DFT results

Compound	Symmetry	Case	Theory	Remark	Result
WFeSi2	P21, #4	-	DFT-r2SCAN	-	formation energy -0.14 eV/atom
Ta3Ni4Sn4	I-42m, #121	(103) facet, non-spin-polarized	DFT-r2SCAN	-	work function 4.45 eV
CuGaAl2O5	Pnma, #62	-	DFT-r2SCAN	-	magnetic moment 0.00 μB/atom
CuMn2O4	P21/c	-	r2SCAN+U	-	shear modulus 64 GPa; Young's modulus 167 GPa
FeTa3N6	Pnma, #62	-	DFT-r2SCAN	-	formation energy -0.90 eV/atom
V9GaSn2	P-3c1, #165	(10-10) facet	DFT-r2SCAN	-	work function 4.15 eV
Ba2Zr3S8	C2/m, #12	-	r2SCAN+rVV10	-	magnetic moment 0.00 μB/atom
GeSi2O2	P1, #1	-	DFT-r2SCAN	-	formation energy -1.75 eV/atom
RbSmGaH7	P-1	-	DFT-r2SCAN	-	density 3.18 g/cm³; energy above competing phases 55 meV/atom
C28H2O10N28S4	P-1	gap: HSE06, wavelength: 589, thickness: 500	r2SCAN with independent particles and HSE06's gap, where absorption reaches 1 per μm	1.19 eV above the gap	photon energy at which absorption reaches 1 per μm 2.86 eV
Ag2Ge2RuS5	Cc, #9	-	r2SCAN+rVV10	-	magnetic moment 0.00 μB/atom
Cr6B	Pmmm, #47	-	DFT-r2SCAN	-	density 6.55 g/cm³; energy above competing phases 42 meV/atom; cohesive energy 3.95 eV/atom; states at Fermi level 0.20 per eV per atom
TcFe2B	Cmcm, #63	-	DFT-r2SCAN	-	shear modulus 138 GPa; Young's modulus 347 GPa
TiTaF7	I4/mmm	-	r2SCAN+U+rVV10	-	density 5.40 g/cm³
Sc6CdGaC2	Fm-3m, #225	-	DFT-r2SCAN	-	magnetic moment 0.00 μB/atom
Cs3BaSrAu4Bi	R3m, #160	-	HSE06 with spin-orbit coupling	-	narrowing of HSE06's band gap by spin-orbit coupling 0.00 eV
Zn2Nb2Se5	P3, #143	-	r2SCAN+rVV10	-	volume 21.5 Å³/atom
In2CrO5	Pnma, #62	-	r2SCAN+U	-	shear modulus 85 GPa; Young's modulus 223 GPa
SnGe2O5	P-3, #147	-	r2SCAN+rVV10	-	volume 12.5 Å³/atom
FeCuAsI	P4/nmm, #129	-	r2SCAN+rVV10	-	largest atomic moment 3.25 μB; magnetisation 0.00 T; size of the spin polarisation at Fermi level 0.00 %; lead of parallel spins over the best other order -225 meV per magnetic atom
Fe2SeS2	P21/c	-	r2SCAN+rVV10	-	density 4.76 g/cm³; energy above competing phases 86 meV/atom; cohesive energy 4.16 eV/atom
Cr7Ge	P4/mmm, #123	-	DFT-r2SCAN	-	formation energy 0.01 eV/atom
TiCr2Ir3	C2/m	-	DFT-r2SCAN	-	density 14.34 g/cm³; energy above competing phases 21 meV/atom; cohesive energy 6.01 eV/atom; states at Fermi level 0.69 per eV per atom
ScGe3N5	P21/m	-	DFT-r2SCAN	-	volume 12.3 Å³/atom